Calculated properties

At the r²SCAN level, calcite-type GaBO3 (space group R-3c) shows an elastic shear modulus of 117 GPa, a Young's modulus of 297 GPa, a negative ratio of transverse to axial strain of 0.27, a density of 4.98 g/cm^3, an incompressibility K of 208 GPa and an elastic anisotropy index Aᵁ of 0.42.

According to r2SCAN+rVV10, C10H17NO6 (space group P21) has a heat of formation of -0.44 eV per atom.

According to r²SCAN, trigonal Zr4CSb2N (space group P-3m1, trigonal) has a hyperbolic bandwidth of 0.00 eV and an absorptive part ε_2 of the interband dielectric function averaged from 800 to 2500 nm of 33.

According to r²SCAN, orthorhombic SrAg2InAl (space group Imm2, orthorhombic) has a Sr 4d PDOS at E_F (states/eV/Sr atom) of 0.49, an Ag 4d PDOS at E_F (states/eV/Ag atom) of 0.051, an In 5s PDOS at E_F (states/eV/In atom) of 0.050, an In 5p PDOS at E_F (states/eV/In atom) of 0.40 and an Al 3p PDOS at E_F (states/eV/Al atom) of 0.54.

At the r²SCAN level, monoclinic RbEuBeF6 (space group P21/m, monoclinic) shows an atomic volume of 14.2 Å³/atom.

According to r2SCAN+rVV10, Cs2Rb3AgCl6 (space group C2/m) has an effective mass of electrons at an angle of 6° to [10−1] of 0.42 mₑ, an effective mass of electrons at an angle of 4° to [101] of 0.51 mₑ and an electron effective mass along b of 0.53 mₑ.

According to r2SCAN+rVV10, rhombohedral Cs6SrCl8 (space group R-3, rhombohedral) has a calculated electronic band gap of 5.29 eV.

According to r2SCAN+U, monoclinic Cu3Mn(PO4)4 (space group Pm, monoclinic) has a depth of the opposite-spin VBM below the overall VBM of 0.07 eV and a fully spin-polarised energy range at the bottom of the conduction band of 0.04 eV.

At the r2SCAN+rVV10 level, rhombohedral La8P3Te4Se (space group R-3m, rhombohedral) shows a 11 component of the elastic stiffness tensor in Voigt notation of 115 GPa, a 12 component of the elastic stiffness tensor in Voigt notation of 34.2 GPa, a 13 component of the elastic stiffness tensor in Voigt notation of 52.2 GPa, a 33 component of the elastic stiffness tensor in Voigt notation of 101 GPa, a 44 component of the elastic stiffness tensor in Voigt notation of 55.4 GPa and a 14 component of the elastic stiffness tensor in Voigt notation of -23.4 GPa.

According to r²SCAN, hexagonal Zr2BBi (space group P63/mmc, hexagonal) has an elastic shear modulus of 57.3 GPa, a Young's modulus of 147 GPa, a negative ratio of transverse to axial strain of 0.28, a density of 8.39 g/cm^3, an incompressibility K of 112 GPa and an elastic anisotropy index Aᵁ of 0.16.

At the r²SCAN level, tetragonal Sr2HfO4 (space group P42/ncm, tetragonal) shows a size of the Hf NMR quadrupolar coupling C_Q of 507 MHz and a highest NQR transition frequency for Hf of 108 MHz.

According to r²SCAN, tetragonal Ti3NbGa2 (space group P4/mmm, tetragonal) has a Ti 3d orbital occupancy per atom of 2.9, a Ti 3d-band center vs. E_F (occupied states) of -1.37 eV, a Nb 4d orbital occupancy per atom of 4.4, a Nb 4d-band center vs. E_F (occupied states) of -1.41 eV, a Ga 4s orbital occupancy per atom of 1.2 and a Ga 4s-band center vs. E_F (occupied states) of -6.79 eV.

At the r²SCAN level, monoclinic La2Cu2O5 (space group C2/m, monoclinic) shows a 44 component of the elastic stiffness tensor in Voigt notation of 61.8 GPa, a 55 component of the elastic stiffness tensor in Voigt notation of 49.6 GPa, a 66 component of the elastic stiffness tensor in Voigt notation of 79.4 GPa, a 15 component of the elastic stiffness tensor in Voigt notation of -20.4 GPa, a 25 component of the elastic stiffness tensor in Voigt notation of -35.0 GPa and a 35 component of the elastic stiffness tensor in Voigt notation of -17.6 GPa.

According to r2SCAN+rVV10 shifted to the HSE06 gap, cubic Fr2TlSbI6 (space group Fm-3m, cubic) has a direct optical absorption coefficient α at λ = 589 nm of 24 per μm and a maximum theoretical PV efficiency for a 0.5-micrometer-thick absorber (direct absorption only) of 29.6 %.

At the r²SCAN level, hexagonal SmZnTl (space group P63/mmc, hexagonal) shows an elastic shear modulus of 48.1 GPa, a Young's modulus of 117 GPa, a negative ratio of transverse to axial strain of 0.21, a density of 9.74 g/cm^3, an incompressibility K of 66.0 GPa and an elastic anisotropy index Aᵁ of 0.33.

According to r2SCAN+U, monoclinic K3NiPd3O8 (space group C2/m, monoclinic) has a m_h at 10° to [100] of 7.0 mₑ and a m_h* (∥ b) of 37 mₑ.

At the HSE06 level, monoclinic CsCu2Sc3Se6 (space group C2/m, monoclinic) shows a calculated smallest valence-to-conduction band separation at the same k-point of 1.79 eV and a calculated band gap including spin-orbit coupling of 1.44 eV.

At the r²SCAN level, monoclinic Na9GdGe4S12 (space group C2, monoclinic) shows a magnetisation μ_0M of 0.14 T.

At the r2SCAN+rVV10 level, rhombohedral Pd3In2Bi2 (space group R-3m, rhombohedral) shows a 450 nm reflectance of 47 %, a 550 nm reflectance of 54 %, a 633 nm reflectance of 56 % and a 650 nm reflectance of 56 %.

At the r²SCAN level, rhombohedral La2IrAu (space group R-3m, rhombohedral) shows a La 5d PDOS at E_F (states/eV/La atom) of 0.45, a La 4f PDOS at E_F (states/eV/La atom) of 0.051, an Ir 5d PDOS at E_F (states/eV/Ir atom) of 0.078 and an Au 5d PDOS at E_F (states/eV/Au atom) of 0.025.

According to r²SCAN, tetragonal Mg3Pd12Ag (space group P4/mmm, tetragonal) has a Pd 4d orbital occupancy per atom of 9.4, a Pd 4d-band center vs. E_F (occupied states) of -2.50 eV, an Ag 4d orbital occupancy per atom of 9.8 and an Ag 4d-band center vs. E_F (occupied states) of -4.40 eV.

At the r²SCAN level, tetragonal YTi2Pt2 (space group I4/mmm, tetragonal) shows a 450 nm reflectance of 44 %, a 550 nm reflectance of 50 %, a 633 nm reflectance of 50 % and a 650 nm reflectance of 49 %.

At the r2SCAN+U level, orthorhombic TlMgCrF6 (space group Ima2, orthorhombic) shows an electron density-of-states effective mass of 7.8 mₑ, a conduction band effective density of states N_c at 300 K of 5.5e+20 per cm³, a separation between the lowest conduction band and the next one of the same spin of 0.49 eV, a hole effective mass of 27 mₑ, a density of states effective mass of holes of 18 mₑ and a valence band effective density of states N_v at 300 K of 2e+21 per cm³.

At the r²SCAN level, Ti5AlSn2 (space group I4/mcm) shows a Ti 3d orbital occupancy per atom of 2.9, a Ti 3d-band center vs. E_F (occupied states) of -1.31 eV, an Al 3p orbital occupancy per atom of 2.6, an Al 3p-band center vs. E_F (occupied states) of -2.57 eV, a Sn 5s orbital occupancy per atom of 1.4 and a Sn 5s-band center vs. E_F (occupied states) of -8.07 eV.

At the r2SCAN with spin–orbit coupling level, rhombohedral NaPaP2 (space group R-3m, rhombohedral) shows a spin-orbit-induced spin splitting in the valence band of 0.00 meV, a valence-band spin-splitting coefficient α of 0.00 eV Å, a SOC-induced conduction-band spin splitting of 0.00 meV and a SOC-induced spin-splitting parameter α (conduction band) of 0.00 eV Å.

According to r2SCAN+rVV10, triclinic C13H17NO2Se (space group P-1, triclinic) has an effective mass of electrons at an angle of 23° to [110] of 3.6 mₑ, an electron m* at 7° relative to the c axis of 6.6 mₑ and an effective mass of electrons at an angle of 6° to [1−10] of 9.5 mₑ.

According to r²SCAN, BaSr4Tl5 (space group P4/mmm) has an atomic volume of 35.1 Å³/atom.

At the r2SCAN+rVV10 level, trigonal GdSiI (space group P-3m1, trigonal) shows a calculated electronic band gap of 0.00 eV.

According to r²SCAN, orthorhombic Sr3MgPt3 (space group Cmcm, orthorhombic) has an unscreened intraband plasma energy of 3.23 eV, a minimum principal-axis bare plasma energy ħω_p,min of 2.84 eV, a localized surface plasmon resonance quality factor −ε_1/ε_2 at 633 nm of 0.34, an α_s (opaque sample) of 47 %, a visible transmittance T_vis at a film thickness of 10 nm of 48 % and a hyperbolic bandwidth of 0.00 eV.

According to r²SCAN, orthorhombic BaPt3Ga5 (space group Cmcm, orthorhombic) has an imaginary part of the interband dielectric function at 3 eV of 9.8 and an imaginary part of the interband dielectric function at 5 eV of 6.1.

At the r²SCAN level, cubic Zr4Ir7Ga6 (space group Im-3m, cubic) shows an unscreened intraband plasma energy of 2.16 eV, a lowest volume plasmon energy E_p of 15.56 eV, an α_s (opaque sample) of 47 %, a visible transmittance T_vis at a film thickness of 10 nm of 14 % and an absorptive part ε_2 of the interband dielectric function averaged from 800 to 2500 nm of 22.

According to r²SCAN, monoclinic ScMg2Pd2 (space group C2/m, monoclinic) has an absorption cross section per unit volume of a small sphere in water from 400 to 700 nm of 22 μm²/μm³ and an absorption cross section per unit volume of a small sphere in water from 700 to 1350 nm of 4.6 μm²/μm³.